First-principles data

Q: What does HSE06 give for high quartz (silicon(IV) oxide) (+3% biaxial strain parallel to (11-20), zero out-of-plane strain)?
A: The calculated band gap E_g is 7.22 eV.
In experiments on unstrained SiO2 (phase not stated), the band gap is 9.0 eV (300 K).

Task: estimate the LDA result for Ge4SSe3 (Pmm2).
Answer: CBM effective mass 0.24 m_e

Q: What does WC give for Au2Ta2P3Cl3 (Amm2) (on the lattice of Ag2Ta2P3Cl3)?
A: The density of electronic states g(E) within roughly 0.2 eV on either side of the Fermi level is 0.476 states/eV per atom.

Task: estimate the PET-MAD-S 1.6 (machine-learned potential) result for Si2CN4 (Aea2, No. 41) (+1.2% (001) biaxial strain).
Answer: cell volume per atom 13.4 A^3/atom